Task: estimate the MS1 result for CaBi2TiO6 in R3 (remark: doubtful).
Answer: electron effective mass 1.58 m_0

Q: What does GGA-PBEsol give for SrCaSn2S4 in P2/m?
A: The electron effective mass is 0.26 m_0.

Task: estimate the GGA-PBEsol result for Ba2SrIn4O9 in R32.
Answer: electron effective mass 0.27 m_0

Task: estimate the MS0 result for RbScGeBr6 in P312 (remark: doubtful).
Answer: electron effective mass 7.84 m_0

Task: estimate the HSE12+SOC result for ZnHgSn2O6 in R3.
Answer: electron effective mass 0.21 m_0

Q: What does HSE03 give for KRbCl2F2 in Cmcm?
A: The electron effective mass is 1.55 m_0.

Q: What does SCAN+rVV10 give for FrCs3At4 in Im-3m?
A: The electron effective mass is 0.23 m_0.

Q: What does GGA-PBEsol give for MgBeGe2As4 in I-4?
A: The electron effective mass is 0.19 m_0.

Q: What does r2SCAN meta-GGA give for Sr2CdTeO6 in Fm-3m?
A: The electron effective mass is 0.27 m_0.

Q: What does DFT-LDA give for InAl4P5 in I-4m2 (remark: doubtful)?
A: The electron effective mass is 0.37 m_0.

Q: What does GGA-PBEsol give for Sr2AlGa3S4Se4 in Pm?
A: The electron effective mass is 0.47 m_0.

Q: What does GGA-PBEsol give for PdPtSn2S8 in P-1?
A: The electron effective mass is 0.57 m_0.

Q: What does r2SCAN+SOC give for HgMg3S4 in R3m?
A: The electron effective mass is 0.23 m_0.

Task: estimate the DFT-LDA result for Mg3Hg2Te5 in R3m.
Answer: electron effective mass 0.05 m_0

Q: What does AK13 give for CdAlSbS in R3m?
A: The electron effective mass is 0.28 m_0.

Q: What does r2SCAN meta-GGA give for Sr4Br7Cl in Pm?
A: The electron effective mass is 0.35 m_0.

Q: What does DFT-LDA give for NaK2P in Fm-3m?
A: The electron effective mass is 0.11 m_0.

Q: What does AM05 give for HfSn3S6Se2 in C2/m?
A: The electron effective mass is 0.44 m_0.

Q: What does GGA-PBEsol give for Rb2Pd3Se4 in Fmmm?
A: The electron effective mass is 0.66 m_0.

Task: estimate the r2SCAN meta-GGA result for CsYCdCl6 in P312.
Answer: electron effective mass 0.83 m_0

Q: What does HSE06 hybrid DFT give for Pb2Zn2S3Te in R3m?
A: The electron effective mass is 0.75 m_0.

Task: estimate the GGA-PBEsol result for Ca3BSbO3 in P63/mmc.
Answer: electron effective mass 0.71 m_0

Q: What does vdW-DF-cx give for KLiMgSe2 in I-4m2?
A: The electron effective mass is 0.24 m_0.

Task: estimate the DFT-LDA result for Te2As2S in R-3m.
Answer: electron effective mass 0.09 m_0